First-principles data

HgGa<sub>4</sub>P<sub>4</sub>Se (R3m), missing selenium atom
functional: r2SCAN with HSE06 band edges
remark: further charges may be stable
ZPL of the conduction-band-to-defect transition (initial charge state -1): 0.85 eV
Franck–Condon shift for electron capture at charge -1: 0.84 eV
mean phonon energy ħω for electron capture at q = -1: 12 meV
Huang–Rhys factor S (lower bound, electron capture, q = -1): 70.7
classical nonradiative multiphonon (NMP) barrier for electron capture in charge state -1: 0.00 eV

BiInSe<sub>3</sub> (R3m), nitrogen-on-selenium substitution, site 3a at 0 0 0.39, in the growth that favours it most
functional: r2SCAN+rVV10 with HSE06 band edges
energy of defect formation with the Fermi level at the gap centre: 2.72 eV

(001) BaCrF<sub>4</sub> surface (I4/mcm), top layer half a layer of Cr, then 2 F
functional: r2SCAN+U
outward displacement of the outermost Cr atoms relative to the slab centre: -0.96 Å

AlWO4 (Cmmm), (111) surface, ending in 2 O over AlW, from the bulk band edges
functional: r2SCAN+U
conduction band minimum below the vacuum level: 3.7 eV

magnesium tantalate (MgTa<sub>2</sub>O<sub>6</sub>) (P4<sub>2</sub>/mnm), (110) surface, top layer 2 O, then O
functional: r2SCAN
outward displacement of the outermost O atoms relative to the slab centre: -0.01 Å

wurtzite ZnO (P63mc), Na on Zn's site next to Si on Zn's site
functional: HSE06
remark: a level of Na_Zn may be missing
binding energy E<sub>b</sub> for Fermi energy at the valence band edge (isolated defects minus complex): 1.14 eV
binding energy E<sub>b</sub> for Fermi energy at mid-gap (isolated defects minus complex): 1.14 eV
binding energy E<sub>b</sub> for Fermi energy at the conduction band edge (isolated defects minus complex): 1.14 eV
binding energy E<sub>b</sub> for neutral defects (isolated defects minus complex): 3.67 eV

MgZnS2 (P3m1), (11-20) surface, ending in MgZnS2 over MgZnS2, from the bulk band edges
functional: HSE06
conduction band minimum below the vacuum level: 3.2 eV

Ni3PtSi4 (Pm), (001) surface, ending in Si over Ni, Ni, Si and Si and, on the other side, ending in Si over Pt
functional: r2SCAN
average surface energy of the two slab faces: 1.76 J/m2
azimuthally averaged mean surface stress (tensile > 0): 0.7 N/m

(100) FeB-type YPt surface (Pnma), top layer Y, then Pt
functional: r2SCAN
electron work function: 2.5 eV

Na<sub>2</sub>CaP<sub>2</sub>S<sub>6</sub>·8H<sub>2</sub>O (C2/c), missing oxygen atom, site 8f at 0.18 0.17 0.82
functional: r2SCAN+rVV10 with HSE06 band edges
remark: further charges may be stable
(2+/0) level relative to the valence band maximum: 0.82 eV
(2+/0) level's depth below the conduction band minimum: 3.65 eV

barium iridate (BaIrO<sub>3</sub>) (C2/c), (001) surface, top layer half a layer of Ir, then O
functional: r2SCAN
electron work function: 4.2 eV

SnSO4 (Pnma)
functional: r2SCAN+rVV10
theoretical smallest same-k valence-to-conduction gap with SOC: 4.57 eV

ZnSnP<sub>14</sub> (Pnma), oxygen-on-phosphorus substitution, site 8d at 0.14 0.05 0.12
functional: HSE06
(+/-) level relative to the valence band maximum: 1.29 eV
(+/-) level's depth below the conduction band minimum: 0.59 eV

(110) GaAlTeO<sub>6</sub> surface (P4<sub>2</sub>nm), top layer 3 O, then Ga<sub>2</sub>Al<sub>2</sub>Te<sub>2</sub>O<sub>6</sub>
functional: r2SCAN
surface energy: 1.5 J/m2

Al7Au3Dy(10-11) slab (R-3c, #167), Al-terminated, with Al and AuAl beneath
functional: r2SCAN
electron work function: 4.4 eV

chalcopyrite copper gallium telluride (I-42d), copper self-interstitial
functional: r2SCAN+rVV10 with HSE06 band edges
number of unpaired electrons (q = +1): 0.00
number of unpaired electrons (q = 0): 1
number of unpaired electrons (q = -1): 0.00

(010) Ba<sub>2</sub>TiSe<sub>4</sub> surface (P2<sub>1</sub>/m), top layer Se, then Ba<sub>2</sub>TiSe<sub>2</sub>, from the bulk band edges
functional: HSE06
ionization potential (IP): 6.1 eV

alpha-Ga<sub>4</sub>GeO<sub>8</sub>, oxygen self-interstitial
functional: HSE06
(2+/+) level relative to the valence band maximum: 0.57 eV
(2+/+) level's depth below the conduction band minimum: 3.71 eV
(+/0) level relative to the valence band maximum: 1.51 eV
(+/0) level's depth below the conduction band minimum: 2.77 eV
(0/2-) level relative to the valence band maximum: 2.65 eV
(0/2-) level's depth below the conduction band minimum: 1.63 eV

Na<sub>2</sub>Mg<sub>2</sub>NiH<sub>6</sub> (Pnma), missing magnesium atom
functional: HSE06
(0/-) level relative to the valence band maximum: 0.31 eV
(0/-) level's depth below the conduction band minimum: 2.29 eV
(-/2-) level relative to the valence band maximum: 1.30 eV
(-/2-) level's depth below the conduction band minimum: 1.30 eV

AgPb<sub>4</sub>O<sub>4</sub>Cl (P4/n)
functional: r2SCAN+rVV10
exfoliation energy: 36.4 meV/Å^2
energy of exfoliation: 121 meV atom⁻¹
monolayer ionization energy: 5.83 eV

V2O3(SeO3)2 (P21/c), interstitial Li
functional: r2SCAN+rVV10 with HSE06 band edges
remark: further charges may be stable
PL band width W(300 K) for hole capture by the 0 state: 0.55 eV

(10-1) Y<sub>6</sub>AsP<sub>2</sub>Te<sub>3</sub> surface (C2/m), top layer 3 Y, then AsP<sub>2</sub>Te<sub>3</sub>
functional: r2SCAN+rVV10
outward displacement of the outermost Y atoms relative to the slab centre: -0.24 Å

SrAg4Sb2 (R-3m), dilute Pt solute
functional: r2SCAN
remark: it replaces Ag; with a chemical potential of 0.0 eV for the replaced atom
dissolution energy from the elemental solute: -0.50 eV

LaBi3O4Br4 (Amm2)
functional: HSE06
theoretical E<sub>g</sub> (monolayer): 3.51 eV